Computed values

Q: What does GGA-PBEsol give for randomly placed H atoms on C sites in TiC in Fm-3m (2.9 per 100 lattice sites, or 6% of the C sites)?
A: The Fermi-level DOS per atom is 0.19 states/(eV atom).

Q: What does r2SCAN meta-GGA give for an isolated 1.67 nm thick (001) slab of orthorhombic nickel monosilicide (NiSi) in Pnma (24-atomic-layer slab, Si-terminated on both sides, unrelaxed spacing of 0.59 Å to the subsurface Ni layer) (remark: a slightly lower magnetic state may exist)?
A: The Fermi-level DOS per atom is 0.345 states/(eV atom).